Simulation summary

| compound | system | theory | remark | site-averaged magnitude of the ⁷¹Ga NMR quadrupolar coupling C_Q (17 such Ga sites) [MHz] | ⁷¹Ga nuclear quadrupole coupling constant C_Q (smallest absolute value, 17 sites with Ga in that position) [MHz] | highest gallium-71 quadrupolar coupling magnitude C_Q across 17 sites where the atom is gallium [MHz] | 1σ dispersion of the absolute quadrupole coupling constant C_Q of gallium-71 over 17 sites occupied by gallium [MHz] | mean magnitude of the ⁷¹Ga quadrupole coupling constant C_Q over the 10 sites bonded to 3 O and 1 H [MHz] | mean magnitude of the ⁷¹Ga quadrupole coupling constant C_Q over the 7 sites bonded to 4 O and 1 H [MHz] |
|---|---|---|---|---|---|---|---|---|---|
| amorphous indium-gallium oxide (1:1 In:Ga) | nearest metal to an H on metal at an O vacancy holding one H (charge +1) | LAK on r2SCAN geometries | such values missed their lab check; a learned potential made the glass; some sites include a lasting rearrangement of the glass | 16.3 | 7.0 | 27.6 | 5.5 | 16.5 | 16.0 |